First-principles data

We ran ωB97M-V/C-PCM//B3LYP-D4 on the reaction H3PO4 + Mo(O)2(OH)(NHMo(O)2(OH)) → P(O)(OH)2(OMo(O)2(OH)) + Mo(O)2(OH)(NH2) in aqueous solution (1 M undissociated species in pure water, implicit solvent only) (remark: checked against only a few measurements) and found that its Gibbs free energy change for the reaction at 25 °C is -45.8 kJ mol⁻¹. We ran LC-ωPBE-D3(BJ)/SMD//B3LYP-D4 on the aqueous reaction S(O)2(OH)(OOH) + GeH2(SiH3)2 → H2SO4 + GeH(OH)(SiH3)2 (undissociated molecules at 1 mol/L in pure water, no explicit solvent) (remark: checked against only a few measurements) and found that its Gibbs free energy change for the reaction at 25 °C is -372.0 kJ mol⁻¹. When the reaction H3PO4 + Zr(OH)3(OZrF(OH)2) → ZrF(OH)2(OP(O)(OH)2) + Zr(OH)4 in aqueous solution (1 M undissociated species in pure water, implicit solvent only) is calculated with r2SCAN-D4/SMD//B3LYP-D4 (remark: checked against only a few measurements), the Gibbs free energy change for the reaction at 25 °C is -9.2 kJ mol⁻¹. We ran DLPNO-CCSD(T)/CBS//B3LYP-D4 plus ωB97M-V/SMD solvation on the transformation of SiF2(OH)(CH3) plus S(O)2(OH)(OOH) into SiF2(OH)(OCH3) plus H2SO4 under aqueous conditions (1 M undissociated species in pure water, implicit solvent only) (remark: checked against only a few measurements) and found that its Gibbs free energy change for the reaction at 25 °C is -346.1 kJ mol⁻¹. When the aqueous reaction HF + SiF3(SiH2PH2) → SiF4 + SiH3(PH2) (undissociated molecules at 1 mol/L in pure water, no explicit solvent) is calculated with LC-ωPBE-D3(BJ)/SMD//B3LYP-D4 (remark: checked against only a few measurements; the continuum hydrates HF too weakly), the Gibbs free energy change for the reaction at 25 °C is -114.5 kJ mol⁻¹. We ran LC-ωPBE-D3(BJ)/SMD//B3LYP-D4 on the transformation of NH2OH plus Ge(GeH3)4 into Ge(GeH3)3(ONH2) plus GeH4 under aqueous conditions (1 M undissociated species in pure water, implicit solvent only) (remark: checked against only a few measurements) and found that its Gibbs free energy change for the reaction at 25 °C is 34.6 kJ mol⁻¹. We ran LC-ωPBE-D3(BJ)/SMD//B3LYP-D4 on the aqueous reaction H2O2 + Al(OH)2(PH2)(H2O) → H2O + Al(OH)2(OPH2)(H2O) (undissociated molecules at 1 mol/L in pure water, no explicit solvent) (remark: checked against only a few measurements) and found that its Gibbs free energy change for the reaction at 25 °C is -405.0 kJ mol⁻¹. When the transformation of HOCl plus SiH3(GeH3) into HCl plus SiH3(OGeH3) under aqueous conditions (1 M undissociated species in pure water, implicit solvent only) is calculated with DLPNO-CCSD(T)/CBS//B3LYP-D4 plus ωB97M-V/SMD solvation (remark: checked against only a few measurements), the Gibbs free energy change for the reaction at 25 °C is -343.5 kJ mol⁻¹. When the aq. reaction forming BF(NH2)2 plus B(NH2)3 from HF plus B(NH2)2(NHB(NH2)2) (1 M undissociated species in pure water, implicit solvent only) is calculated with PBE0-D3(BJ)/SMD//B3LYP-D4 (remark: checked against only a few measurements; the continuum hydrates HF too weakly), the Gibbs free energy change for the reaction at 25 °C is -67.3 kJ mol⁻¹. We ran ωB97M-V/SMD//B3LYP-D4 on the transformation of H2O2 plus Sn(OH)(OSnOH) into Sn(OH)(OOH) plus Sn(OH)2 under aqueous conditions (1 M undissociated species in pure water, implicit solvent only) (remark: checked against only a few measurements) and found that its Gibbs free energy change for the reaction at 25 °C is -3.2 kJ mol⁻¹ and its electronic energy of reaction is 5.8 kJ mol⁻¹. We ran ωB97M-V/C-PCM//B3LYP-D4 on the aqueous reaction NH2OH + GeH(OH)2(SiH3) → GeH(OH)2(ONH2) + SiH4 (undissociated molecules at 1 mol/L in pure water, no explicit solvent) (remark: checked against only a few measurements) and found that its Gibbs free energy change for the reaction at 25 °C is -30.6 kJ mol⁻¹. When the conversion of Si(OH)(CH3)2(OSi(OH)3) and H2O2 into Si(OH)(CH3)2(OOH) and Si(OH)4 in water (1 M undissociated species in pure water, implicit solvent only) is calculated with LC-ωPBE-D3(BJ)/SMD//B3LYP-D4 (remark: checked against only a few measurements), the Gibbs free energy change for the reaction at 25 °C is 23.9 kJ mol⁻¹. We ran ωB97M-V/C-PCM//B3LYP-D4 on the transformation of HOCl plus GeH(GeH3)3 into HCl plus GeH(GeH3)2(OGeH3) under aqueous conditions (1 M undissociated species in pure water, implicit solvent only) (remark: checked against only a few measurements) and found that its Gibbs free energy change for the reaction at 25 °C is -246.4 kJ mol⁻¹. When the aqueous reaction H3PO4 + Ga(OH)2(NHGaF2(H2O))(H2O) → P(O)(OH)2(OGaF2(H2O)) + Ga(OH)2(NH2)(H2O) (1 M undissociated species in pure water, implicit solvent only) is calculated with r2SCAN-D4/SMD//B3LYP-D4 (remark: checked against only a few measurements), the Gibbs free energy change for the reaction at 25 °C is -30.1 kJ mol⁻¹. We ran PBE0-D3(BJ)/SMD//B3LYP-D4 on the transformation of H2O2 plus Si(OH)3(SiH2PH2) into H2O plus Si(OH)3(OSiH2PH2) under aqueous conditions (1 M undissociated species in pure water, implicit solvent only) (remark: checked against only a few measurements) and found that its Gibbs free energy change for the reaction at 25 °C is -523.4 kJ mol⁻¹. We ran ωB97M-V/SMD//B3LYP-D4 on the aqueous reaction between H2O and the [Si(O)(OSiH3)3]⁻ anion yielding SiH3(OH) and [Si(O)(OH)(OSiH3)2]⁻ (1 M undissociated species in pure water, implicit solvent only) (remark: checked against only a few measurements) and found that its Gibbs free energy change for the reaction at 25 °C is 8.6 kJ mol⁻¹ and its electronic energy of reaction is 23.3 kJ mol⁻¹. We ran r2SCAN-D4/SMD//B3LYP-D4 on the transformation of H2O plus Si(OH)2(CF3)(OSiH3) into SiH3(OH) plus Si(OH)3(CF3) under aqueous conditions (1 M undissociated species in pure water, implicit solvent only) (remark: checked against only a few measurements) and found that its Gibbs free energy change for the reaction at 25 °C is 2.0 kJ mol⁻¹. We ran ωB97M-V/SMD//B3LYP-D4 on the transformation of Si(NH2)3(NHSiH3) plus H2O2 into NH3 plus Si(NH2)2(OOH)(NHSiH3) under aqueous conditions (1 M undissociated species in pure water, implicit solvent only) (remark: checked against only a few measurements) and found that its Gibbs free energy change for the reaction at 25 °C is -36.3 kJ mol⁻¹ and its electronic energy of reaction is -33.1 kJ mol⁻¹. We ran r2SCAN-D4/SMD//B3LYP-D4 on the transformation of CH3C(O)OOH plus Si(OH)3(SiH2SiH3) into CH3COOH plus Si(OH)3(OSiH2SiH3) under aqueous conditions (1 M undissociated species in pure water, implicit solvent only) (remark: checked against only a few measurements) and found that its Gibbs free energy change for the reaction at 25 °C is -517.2 kJ mol⁻¹. When the transformation of H3PO4 plus Se(GeH3)(GeH2OH) into P(O)(OH)2(OGeH2OH) plus SeH(GeH3) under aqueous conditions (1 M undissociated species in pure water, implicit solvent only) is calculated with r2SCAN-D4/SMD//B3LYP-D4 (remark: checked against only a few measurements), the Gibbs free energy change for the reaction at 25 °C is 12.1 kJ mol⁻¹. When the aqueous reaction HOCl + GeH(SiH3)3 → HCl + GeH(SiH3)2(OSiH3) (undissociated molecules at 1 mol/L in pure water, no explicit solvent) is calculated with ωB97M-V/SMD//B3LYP-D4 (remark: checked against only a few measurements), the Gibbs free energy change for the reaction at 25 °C is -325.8 kJ mol⁻¹ and the electronic energy of reaction is -328.2 kJ mol⁻¹. We ran ωB97M-V/C-PCM//B3LYP-D4 on the transformation of H2O2 plus GeF(OH)(SiH3)2 into H2O plus GeF(OH)(SiH3)(OSiH3) under aqueous conditions (1 M undissociated species in pure water, implicit solvent only) (remark: checked against only a few measurements) and found that its Gibbs free energy change for the reaction at 25 °C is -456.1 kJ mol⁻¹. We ran LC-ωPBE-D3(BJ)/SMD//B3LYP-D4 on the transformation of HF plus Zn(OH)(SH)(H2O)2 into H2S plus ZnF(OH)(H2O)2 under aqueous conditions (1 M undissociated species in pure water, implicit solvent only) (remark: checked against only a few measurements; the continuum hydrates HF too weakly) and found that its Gibbs free energy change for the reaction at 25 °C is -5.2 kJ mol⁻¹. When the aqueous reaction C2H8O2Si2 (SMILES C[Si]1(C)O[SiH2]O1) + H2O → Si(OH)(CH3)2(OSiH2OH) (1 M undissociated species in pure water, implicit solvent only) is calculated with DLPNO-CCSD(T)/CBS//B3LYP-D4 plus ωB97M-V/SMD solvation (remark: checked against only a few measurements), the Gibbs free energy change for the reaction at 25 °C is -79.1 kJ mol⁻¹. We ran LC-ωPBE-D3(BJ)/SMD//B3LYP-D4 on the aq. reaction forming Si(OH)4 plus SiH(SiH3)3 from H2O plus Si(OH)3(Si(SiH3)3) (1 M undissociated species in pure water, implicit solvent only) (remark: checked against only a few measurements) and found that its Gibbs free energy change for the reaction at 25 °C is -97.5 kJ mol⁻¹. We ran LC-ωPBE-D3(BJ)/SMD//B3LYP-D4 on the aq. reaction forming SiF(OH)3 plus SiH(SiH3)3 from HF plus Si(OH)3(Si(SiH3)3) (1 M undissociated species in pure water, implicit solvent only) (remark: checked against only a few measurements; the continuum hydrates HF too weakly) and found that its Gibbs free energy change for the reaction at 25 °C is -130.6 kJ mol⁻¹. We ran r2SCAN-D4/SMD//B3LYP-D4 on the transformation of S(O)2(OH)(OOH) plus SiH2(OH)(PH2) into H2SO4 plus SiH2(OH)(OPH2) under aqueous conditions (1 M undissociated species in pure water, implicit solvent only) (remark: checked against only a few measurements) and found that its Gibbs free energy change for the reaction at 25 °C is -398.2 kJ mol⁻¹. When the aqueous reaction HF + Si(OH)3(SiH2PH2) → SiF(OH)3 + SiH3(PH2) (undissociated molecules at 1 mol/L in pure water, no explicit solvent) is calculated with PBE0-D3(BJ)/SMD//B3LYP-D4 (remark: checked against only a few measurements; the continuum hydrates HF too weakly), the Gibbs free energy change for the reaction at 25 °C is -139.3 kJ mol⁻¹. We ran r2SCAN-D4/SMD//B3LYP-D4 on the transformation of S(O)2(OH)(OOH) plus SiH(OH)(GeH3)2 into H2SO4 plus SiH(OH)(GeH3)(OGeH3) under aqueous conditions (1 M undissociated species in pure water, implicit solvent only) (remark: checked against only a few measurements) and found that its Gibbs free energy change for the reaction at 25 °C is -459.1 kJ mol⁻¹. When the transformation of NH2OH plus GeH3(GeH3) into GeH2(GeH3)(ONH2) plus H2 under aqueous conditions (1 M undissociated species in pure water, implicit solvent only) is calculated with ωB97M-V/SMD//B3LYP-D4 (remark: checked against only a few measurements), the Gibbs free energy change for the reaction at 25 °C is 10.4 kJ mol⁻¹ and the electronic energy of reaction is 12.7 kJ mol⁻¹. When the transformation of HOCl plus SiH(OH)2(SiH3) into HCl plus Si(OH)3(SiH3) under aqueous conditions (1 M undissociated species in pure water, implicit solvent only) is calculated with PBE0-D3(BJ)/SMD//B3LYP-D4 (remark: checked against only a few measurements), the Gibbs free energy change for the reaction at 25 °C is -359.1 kJ mol⁻¹. When the transformation of HOCl plus SiH(OH)(SiH3)2 into HCl plus Si(OH)2(SiH3)2 under aqueous conditions (1 M undissociated species in pure water, implicit solvent only) is calculated with PBE0-D3(BJ)/SMD//B3LYP-D4 (remark: checked against only a few measurements), the Gibbs free energy change for the reaction at 25 °C is -339.5 kJ mol⁻¹.